pristine molybdenum (110) substrate, surface Mo atom (bonded to 10 Mo, and to Si of the adsorbate; 0.1 Å above the adsorbate-free surface's top heavy atom; one of 3 alike) beside intact adsorbed SiH2, at a coverage of 0.89/nm² | RPBE ΔSCF on r2SCAN+rVV10 geometries (remark: its lab check passed, but had no case like this; at best metastable, as a reacted form is lower) | EB(Mo 3d5/2) (EF = 0, calibrated to one experimental line): 227.73 eV | Mo 3d5/2 chemical shift referenced to the substrate's own Mo 3d5/2 line: -0.17 eV